Simulation summary

Calculations on BaZnPb in P63/mmc, #194 (r²SCAN geometry) with HSE06 + Boltzmann transport with a constant relaxation time (remark: the same calculation in r2SCAN missed its lab check on Hall coefficients for a constant mean free path; its Fermi surface is small, so slight doping could change this greatly; a component's sign depends on the scattering that is assumed; so anisotropic that a polycrystal's value can lie far from the mean) yield an ordinary low-field Hall coefficient R_H for B ∥ a at 295 K (negative for electrons) of 144 ×10⁻¹⁰ m³/C, an ordinary weak-field Hall coefficient at 295 K with the field along the c axis (negative for electron-like carriers) of 124 ×10⁻¹⁰ m³/C and a low-field ordinary Hall constant at 295 K, averaged over field directions (positive if hole-like) of 137 ×10⁻¹⁰ m³/C.

Calculations on aqueous C3H12N2²⁺ (singlet, protonated at amine N ×2; ligand, in any protonation state: 1,3-diaminopropane) with B3LYP-D4/C-PCM with 12 explicit outer waters (remark: a structure keeps a stray imaginary mode) yield an average hydrogen-bond number ⟨N_HB⟩ (donor: solute, acceptor: outer waters) of 5.3 and an avg. no. of H-bonds accepted from outer H₂O of 0.0.

Calculations on O2 adsorbed on Ru(0001)-(2×2)-O with 0.25 ML O in hcp hollows (molecularly adsorbed at 0.99 per nm²) with rev-vdW-DF2 (remark: not checked against measurements; at best metastable, as a reacted form is lower in r2SCAN+rVV10) yield an E_ad (negative values indicate attraction to the surface) of -2.12 eV.

Calculations on a F_O-H_i pair in baddeleyite (ZrO2) (most stable configuration of each charge state) with HSE06 (remark: not checked against measurements) yield an algebraically smallest eigenvalue of P_ij, the elastic dipole tensor, in the 0 charge state (positive if the crystal expands) of -1.8 eV, a middle principal value of the elastic dipole tensor P_ij at q = 0 (positive = expands the crystal) of 0.9 eV and a highest principal component of the elastic dipole tensor, P_max (charge state 0, positive for expansion of the host) of 6.2 eV.

Calculations on an N atom (in C4H13N2OSn; bonded to 2 C and Sn; one of 2 alike) of the adsorbed product of the step O-Sn(NMe2)3* + H2O → O-Sn(NMe2)2(OH)* + HNMe2 (earlier: Sn(NMe2)4 binds at O-H and loses NMe2 as HNMe2) on α-cristobalite SiO2(101) with 4.9 single silanols per nm² (coverage 0.61 per nm²) with r2SCAN on r2SCAN+rVV10 geometries (remark: the product may have lower forms) yield a Q_Bader of N (ground state) of -1.25 e, a Q_Bader of N (final state, incl. core-hole charge) of -1.16 e, an adsorbate's uptake of Bader electrons in response to core ionisation (overstates the charge transfer) of 0.12 and a range of initial-state N 1s core-level shifts among like atoms (max − min) of 0.33 eV.

With PBEsol, we obtain for the band of the twist of CH2 bonded to C and Si (mixed with the rock of CH3 bonded to C; the lower in wavenumber of 2 such; one mode per cell) at the reacting site after the step Si-H* + Si(nPr)(OMe)3 → Si-Si(nPr)(OMe)2* + MeOH on Si(100)-(2×1), with one H on each dimer atom (1.2 nm² cell) (remark: not checked against measurements; the product may have lower forms) an infrared intensity I_⊥ (per cell, field perpendicular to the surface plane) of 5.7 km/mol.

With PBEsol, we obtain for monoclinic HfO2, space group P21/c, with Gd on 6.25% and Ta on 6.25% of cation sites (0 GPa, Hf28Gd2Ta2O64 quasirandom supercell, single configuration) (remark: not checked against measurements) a mean high-frequency relative permittivity of 5.00.

With r2SCAN with spin–orbit coupling, we obtain for W2CoB2 in Immm, #71 (structure optimized with r2SCAN, axes chosen so that c > b > a) a specific Sharvin conductance, (111) plane of 0.700 ×10¹⁵ S/m².

Calculations on the gas-phase dissociation Si(allyl)F3⁺ → Si(allyl)F2⁺ + F with ωB97M-V//ωB97X-D3(BJ) (remark: not checked against measurements) yield a ΔE_diss(0 K) of 4.62 eV.

With r²SCAN, we obtain for an O atom (bonded to 2 In and 1 Ga; 4.00 Å from the defect) at an O vacancy holding one H (charge +1; as H on metal; the missing O was bonded to 1 In and 2 Zn; nearest metals Zn at 1.8 Å, In at 2.0 Å, Zn at 2.8 Å, Zn at 2.9 Å and Zn at 3.0 Å) in amorphous indium gallium zinc oxide with an atomic ratio of In:Ga:Zn = 1:1:2 (remark: not checked against measurements; a learned potential made the glass; without the cell's charged background, about 0.2 eV higher per unit of positive charge; with the core hole its sign may differ) an O 1s XPS binding energy shift (initial-state approximation) referenced to the mean of all O sites in the defect-free film of -0.26 eV and an initial-state chemical shift of the O 1s XPS binding energy from the same atom's defect-free value of -0.13 eV.

With PBEsol on rescaled r2SCAN geometries, we obtain for a free-standing 1.07 nm thick (100) film of Cu in Fm-3m (6 atomic layers, with 7.8 H atoms/nm² adsorbed in an ordered layer on the top face, 300 K, current along [001]) (remark: not checked against measurements) a ballistic conductance divided by width (G_b/W) of 10.2 G₀/nm, a ballistic Landauer conductance per cross-sectional area G/A of 0.742 ×10¹⁵ S/m², a ballistic conductance per unit area normalised by its bulk value of 0.663, a conductivity relative to bulk at the same constant relaxation time of 0.483 and a ballistic conductance normalised by that of the bare film for the same transport direction of 0.727.

With PBEsol (partly with r2SCAN force constants) + T-matrix and Boltzmann transport, we obtain for Sc on In's site in zinc-blende InP in F-43m (neutral, 1e20 defects/cm³) (remark: the same calculation in r2SCAN missed its lab check) an avg. phonon-defect scattering rate (ΔIFC only, f = 0.5 THz) of 0.098 ns⁻¹, an avg. phonon-defect scattering rate (ΔIFC only, f = 1 THz) of 2.7 ns⁻¹, an avg. phonon-defect scattering rate (ΔIFC only, f = 1.5 THz) of 27 ns⁻¹, an avg. phonon-defect scattering rate (ΔIFC only, f = 2 THz) of 30 ns⁻¹ and an avg. phonon-defect scattering rate (ΔIFC only, f = 3 THz) of 1.0 ns⁻¹.

Calculations on HF2⁻ attack on a Ge(SiH3)2F-SiH3 cluster representing SiGe with Ge–Si bond rupture in aqueous medium (3 more waters included explicitly, 1 mol dm⁻³ etchant, proceeds directly with no adduct) with ωB97M-V/SMD//B3LYP-D4 (remark: this method missed its lab check; ωB97M-V's barriers for Ge and SiGe are far above those from measured etch rates) yield a gas-phase electronic contribution to the activation free energy at 25 °C of 37.9 kJ/mol, a solvation contribution to the Gibbs free energy of activation (implicit solvent, 25 °C) of 57.3 kJ/mol, a ZPE part of the Gibbs barrier (25 °C) of -2.9 kJ/mol, a thermal enthalpy term in the activation free energy at 25 °C of 4.1 kJ/mol and an activation entropy term −TΔS‡ at 25 °C of 46.8 kJ/mol.

Calculations on the gas-phase reaction Al(tBu)Cl2 → AlHCl2 + Me2C=CH2 with ωB97M(2)//PBE0-D3(BJ) (remark: the same calculation in ωB97M-V missed its lab check) yield a single-step enthalpy barrier at 298 K of 156.3 kJ/mol.

Calculations on the point defect Al_i in C in Fd-3m, #227 (net charge: +2, unpaired electrons: 1, free-carrier scattering omitted) with HSE06 (partly with r2SCAN force constants) + T-matrix and Boltzmann transport (remark: the same calculation in r2SCAN missed its lab check on dopants that give free carriers; leaves out scattering by the defect's spin or reorientation; rough, as it's largely extrapolated to long waves; from a small supercell, whose images affect the defect strongly) yield a lattice thermal conductivity (LTC) with 1 × 10^21 defects/cm^3 at room temperature of 248 W m⁻¹ K⁻¹.

With LAK on r2SCAN geometries, we obtain for an In atom (neighbours O at 2.04, 2.11, 2.16, 2.16 and 2.18 Å; nearest metal Ga at 3.09 Å; 2.27 Å from the defect) at an O vacancy (charge +1; the missing O was bonded to 2 In and 2 Ga; nearest metals In at 1.8 Å, Ga at 2.0 Å, In at 2.3 Å, Ga at 2.8 Å and Ga at 3.4 Å) in amorphous In-Ga-O with In:Ga = 2:1 (remark: a learned potential made the glass; it may ionize in a larger cell; this form is never the stable one in HSE06) a site-projected s spin magnetisation (PAW sphere) of 0.011 electrons, an on-site p spin magnetisation within the PAW radius of 0.013 electrons and a net spin of d character in the atom's projector augmented-wave sphere of 0.008 electrons.